Formula; Symmetry; Case; Method; Remark; Result
reaction MoCp(CO)2(NO)* → Mo(CO)2(NO)* + (Cp)* on Mo(110) precovered with 9.1 CO per nm²; -; 1.75 nm² of surface per periodic cell; r2SCAN+rVV10//rev-vdW-DF2; "the same calculation in rev-vdW-DF2 missed its lab check on clean surfaces' barriers; an adsorbed state may be short-lived; a lower path may have been missed; only an estimate, as no saddle converged"; activation energy from the adsorbed reactant 4.86 eV
amorphous indium gallium oxide with an atomic In:Ga ratio of 1:2; -; "O atom (bonded to 1 In and 2 Ga; 3.05 Å from the defect) at an O vacancy (charge 0; the missing O was bonded to 3 Ga; nearest metals Ga at 1.6 Å, Ga at 2.0 Å, Ga at 2.1 Å, In at 3.3 Å and Ga at 3.4 Å)"; LAK on r2SCAN geometries; "such values missed their lab check; a learned potential made the glass; includes a lasting rearrangement of the glass"; C_Q(¹⁷O) 5.05 MHz
pristine monoclinic HfO₂(001); -; "surface Hf atom (bonded to 4 O, and to C of the adsorbate; 0.8 Å below the adsorbate-free surface's top heavy atom) beside intact adsorbed C2H4, adsorbed at a surface density of 0.95 × 10¹⁴ per cm²"; HSE06 ΔSCF on r2SCAN+rVV10 geometries; "its lab check passed, but had no case like this; the surface is metastable, as it has a lower form; a bond of the surface opens; less sure for a transition metal in a compound"; Hf 4f7/2 BE shift from the substrate signal -0.34 eV
α-bismuth(III) telluride; -; Agᵢ, chemical potentials referenced to the elemental phases; DFT-HSE06; "a lower state may be missing; not checked against measurements"; "formation energy with the Fermi level at midgap 0.17 eV; defect charge state q (EF at midgap) 1 e; E_form at the VBM (q = +1) -0.26 eV"
Mo substituting for Ni at the (101) twin boundary in MnP-type NiSi; -; 1.98 solute atoms per nm²; r2SCAN + Landauer transport; "this method missed its lab check on pure metals' clean boundaries; a lower structure may exist; the solute changed the boundary's structure; what a magnetic solute adds depends strongly on the functional; the functionals differ on the solute's moment; may not be converged"; "RA_↑ 5.16 fΩ m²; AR_↓ 3.91 fΩ m²"
gaseous SiOFBr; -; name: bromofluorooxosilicon; binary-encounter-Bethe (BEB) theory on G0W0 levels//ωB97X-D3(BJ); not checked against measurements; "12 eV total electron ionisation (EI) cross-section 0.0275 Å²; 15 eV total electron ionisation (EI) cross-section 0.867 Å²; 20 eV total electron ionisation (EI) cross-section 2.71 Å²; 30 eV total electron ionisation (EI) cross-section 5.53 Å²; 50 eV total electron ionisation (EI) cross-section 8.07 Å²; 70 eV total electron ionisation (EI) cross-section 8.77 Å²"
amorphous HfO₂ MIM capacitor with Pt(111) electrodes; -; "added O atom (bonded to 4 Pt at 2.00 to 2.07 Å; 2.9 Å into the electrode from the electrode's outer plane) at interstitial O (2.9 Å into the electrode from the electrode's outer plane) in a stack"; PBEsol ΔSCF on r2SCAN geometries; "atoms' shifts narrowly missed their lab check; one small model of the interface; the stack has a lower, rebuilt form; includes a wider rearrangement of the stack; the shift's zero is unsure by a few tenths of an eV; includes this model's interface dipole"; "O 1s XPS chemical shift from the mean binding energy 3–5.5 Å from the metal electrode in defect-free amorphous HfO₂ 1.50 eV; initial-state O 1s binding-energy shift with respect to the mean peak position 3–5.5 Å from the metal in amorphous HfO₂ without the defect 3.29 eV; final-state binding-energy shift ΔE_final of O 1s w.r.t. the site average in pristine a-HfO₂ at a distance of 3 to 5.5 Å from the metal -1.79 eV"
rutile germanium oxide; P4₂/mnm; Ir_Ge, M_tot = 2 μ_B at q = +1, M_tot = 1 μ_B at q = 0; DFT-r2SCAN; this method missed its lab check; "trap level Et − Ev (+/0) 0.85 eV; trap depth Ec − Et (+/0) 1.66 eV"
4H-carborundum; P6₃mc; (N_C–Si_C) defect complex, 4H polytype, charge 0, spin 1/2, on the hexagonal site of C and the quasi-cubic site of C, about Cs symmetry, nucleus: C with 4 Si at 1.87 to 1.91 Å, 3.53 Å from the atom with the most spin, mean of 2 alike; r2SCAN on HSE06 geometries; "this charge is never the stable one; in a test radical the isotropic part was over 25% off the all-electron value"; "¹³C Fermi contact term a 19.6 MHz; b(¹³C) (where A∥ = a + 2b) 0.20 MHz"
surface-fluorinated monoclinic ZrO₂(1̄11) (F coverage: 18.0 atoms/nm²); -; "reaction Zr(CH3COO)2* + 2 F* → Zr vacancy + ZrF2(CH3COO)2(g) at a top Zr atom (originally bonded to 6 F; already out on the surface, 6.4 Å from its lattice site), reconstructed surface, 1.33 nm² cell"; RPBE//r2SCAN+rVV10; "not checked against measurements; the surface has many rebuilt forms, and lower ones may exist; the surface is metastable, as it has a lower form"; ΔE_des of the etch product 0.00 eV
near-interface H_i at the Al₀.₂₅Ga₀.₇₅N(0001)/Al₂O₃ interface; -; 2.1 Å deep in amorphous Al₂O₃, from the N-face Al₀.₂₅Ga₀.₇₅N(0001̄) interface (no. 2), bonded to 1 O (charge +1) or 2 Al (charge -1), EF at the Al₀.₂₅Ga₀.₇₅N valence-band edge, referred to H₂ molecules; DFT-r2SCAN; "one site in one model; its depth differs with its charge; not checked against measurements"; defect formation energy in charge state -1 3.19 eV
bare Au(111); -; ordered monolayer of the phosphonic acid C6H6F9O3P (R-PO(OH)2 → RPO3H* + ½ H2, R = 1H,1H,2H,2H-perfluorohexyl); rev-vdW-DF2; "not checked against measurements; without the herringbone reconstruction; a small difference, which magnifies errors"; "ΔE per added molecule (2.29 → 2.75 molecules/nm², ΔE < 0 favorable) -0.7 eV; ΔE per added molecule (2.75 → 3.43 molecules/nm², ΔE < 0 favorable) -0.8 eV"